DFT results

H substituting for O in a stack of amorphous HfO₂ sandwiched between TiN(001) electrodes, with 5.2 nm⁻² of excess O, in the a-HfO₂ dielectric, 9.5 Å from the terminating plane of the electrode at interface 1, first shell of 4 Hf, density per area 8.6×10¹³ cm⁻² | DFT (r2SCAN) (remark: one site in one model) | charge state of the defect when the electrode sets the Fermi level 1 e | electron transfer to the electrode from the defect (QTAIM/Bader), number of electrons 0.34 | charge state of the H atom by Bader charge partitioning -0.65 e | d_min of the H atom (bond to Hf) 2.11 Å